Computed values

Na₂PuO₃ in C2/c was studied in r²SCAN, where its absolute value of the spin moment μS at the Pu site (SOC included) equals 3.42 μB and its spin contribution to the total magnetic moment with SOC equals 3.86 μB per formula unit.
Within r²SCAN+rVV10, PuSeBr in Pmmn is found to have an absolute value of the spin moment μS at the Pu site (SOC included) of 4.63 μB.
Within r²SCAN, Fe2Sn13 in P-1 is found to have an absolute value of the spin moment μS at the Fe site (SOC included) of 1.88 μB.
Within r²SCAN, BaPdNpS₃ in P2₁/m is found to have an absolute value of the spin moment μS at the Np site (SOC included) of 3.13 μB.
Within r²SCAN, VNiRuPt in Pmmm is found to have an absolute value of the spin moment μS at the V site (SOC included) of 0.90 μB, an absolute value of the spin moment μS at the Ni site (SOC included) of 0.67 μB, an absolute value of the spin moment μS at the Ru site (SOC included) of 0.80 μB, an absolute value of the spin moment μS at the Pt site (SOC included) of 0.19 μB and a spin contribution to the total magnetic moment with SOC of 0.63 μB per formula unit.
Sr2HfNbO6 in P4/mmm was studied in r²SCAN, where its absolute value of the spin moment μS at the Nb site (SOC included) equals 0.25 μB.
PaPuSe4 in P4/mmm was studied in r²SCAN+rVV10, where its absolute value of the spin moment μS at the Pa site (SOC included) equals 0.15 μB, its absolute value of the spin moment μS at the Pu site (SOC included) equals 4.59 μB and its spin contribution to the total magnetic moment with SOC equals 4.80 μB per formula unit.
Within r²SCAN, Ni₂IrPd in Pmmm is found to have an absolute value of the spin moment μS at the Ni site (SOC included) of 0.68 μB.
Within r²SCAN, Pu₂C₂Cl in C2/c is found to have an absolute value of the spin moment μS at the Pu site (SOC included) of 4.08 μB.
Within r²SCAN, CrCoIr₆ in P6̄m2 is found to have an absolute value of the spin moment μS at the Cr site (SOC included) of 2.12 μB, an absolute value of the spin moment μS at the Co site (SOC included) of 2.14 μB, an absolute value of the spin moment μS at the Ir site (SOC included) of 0.39 μB and a spin contribution to the total magnetic moment with SOC of 2.23 μB per formula unit.
Eu₂FeSbO₇ in Imma was studied in r²SCAN+U, where its absolute value of the spin moment μS at the Eu site (SOC included) equals 5.94 μB, its absolute value of the spin moment μS at the Fe site (SOC included) equals 4.01 μB and its spin contribution to the total magnetic moment with SOC equals 11.95 μB per formula unit.
RaCoF6 in C2/m was studied in r²SCAN+U, where its absolute value of the spin moment μS at the Co site (SOC included) equals 0.90 μB.
Within r²SCAN, NbWCr₄ in F4̄3m is found to have an absolute value of the spin moment μS at the Cr site (SOC included) of 0.11 μB and a spin contribution to the total magnetic moment with SOC of 0.53 μB per formula unit.
Within r²SCAN, Ca2PaPuO8 in Cmmm is found to have an absolute value of the spin moment μS at the Pu site (SOC included) of 0.99 μB and a spin contribution to the total magnetic moment with SOC of 0.95 μB per formula unit.
Mn₄Pd₃Au₈ in P4/mmm was studied in r²SCAN, where its absolute value of the spin moment μS at the Mn site (SOC included) equals 4.29 μB and its spin contribution to the total magnetic moment with SOC equals 18.36 μB per formula unit.
CeTe₃ in Cmcm was studied in r²SCAN+rVV10, where its absolute value of the spin moment μS at the Ce site (SOC included) equals 0.86 μB and its spin contribution to the total magnetic moment with SOC equals 0.84 μB per formula unit.
CsGdAuTe₃ in Cmcm was studied in r²SCAN+rVV10, where its absolute value of the spin moment μS at the Gd site (SOC included) equals 7.00 μB.
Within r²SCAN, LaYAgSn in F4̄3m is found to have an absolute value of the spin moment μS at the La site (SOC included) of 0.21 μB, an absolute value of the spin moment μS at the Y site (SOC included) of 0.26 μB and a spin contribution to the total magnetic moment with SOC of 0.93 μB per formula unit.
FrRbVSe3 in C2/m was studied in r²SCAN+rVV10, where its absolute value of the spin moment μS at the V site (SOC included) equals 0.55 μB.
Within r²SCAN, Co₆Sn₂B in Fm3̄m is found to have an absolute value of the spin moment μS at the Co site (SOC included) of 1.03 μB.
HfNiRhPd in Pmmm was studied in r²SCAN, where its absolute value of the spin moment μS at the Ni site (SOC included) equals 0.50 μB, its absolute value of the spin moment μS at the Rh site (SOC included) equals 0.20 μB and its spin contribution to the total magnetic moment with SOC equals 0.61 μB per formula unit.
Within r²SCAN, Hf₂Mn₃Ge₄ in Fmmm is found to have an absolute value of the spin moment μS at the Hf site (SOC included) of 0.24 μB and a spin contribution to the total magnetic moment with SOC of 5.94 μB per formula unit.
Rh₂Pt₃Cu in P4/mmm was studied in r²SCAN, where its absolute value of the spin moment μS at the Rh site (SOC included) equals 0.71 μB.
LiInNpBr₆ in P3̄1c was studied in r²SCAN+U, where its absolute value of the spin moment μS at the Np site (SOC included) equals 2.86 μB.
Ni₄IrCu₃ in P2/c was studied in r²SCAN, where its absolute value of the spin moment μS at the Ir site (SOC included) equals 0.42 μB and its spin contribution to the total magnetic moment with SOC equals 2.94 μB per formula unit.
Within r²SCAN, LiPuBe₂H₈ in P3̄ is found to have an absolute value of the spin moment μS at the Pu site (SOC included) of 4.17 μB and a spin contribution to the total magnetic moment with SOC of 4.88 μB per formula unit.
Within r²SCAN+rVV10, Cs3CeBi2Se6 in C2/m is found to have an absolute value of the spin moment μS at the Ce site (SOC included) of 1.01 μB and a spin contribution to the total magnetic moment with SOC of 0.99 μB per formula unit.
Within r²SCAN+rVV10, Eu3HgO in Pm-3m is found to have an absolute value of the spin moment μS at the Eu site (SOC included) of 6.66 μB, an absolute value of the spin moment μS at the Hg site (SOC included) of 0.18 μB and a spin contribution to the total magnetic moment with SOC of 22.08 μB per formula unit.
Within r²SCAN+rVV10, HgV4Te8 in F-43m is found to have an absolute value of the spin moment μS at the V site (SOC included) of 1.81 μB, an absolute value of the spin moment μS at the Te site (SOC included) of 0.15 μB and a spin contribution to the total magnetic moment with SOC of 6.36 μB per formula unit.
Ta₅Co₄P₄ in I4/m was studied in r²SCAN, where its absolute value of the spin moment μS at the Co site (SOC included) equals 0.86 μB.
Within r²SCAN, Li₂Pb₃US₆ in C2/m is found to have an absolute value of the spin moment μS at the U site (SOC included) of 1.78 μB.
K3AmO4 in P2/c was studied in r²SCAN, where its absolute value of the spin moment μS at the Am site (SOC included) equals 3.72 μB, its absolute value of the spin moment μS at the O site (SOC included) equals 0.12 μB and its spin contribution to the total magnetic moment with SOC equals 3.86 μB per formula unit.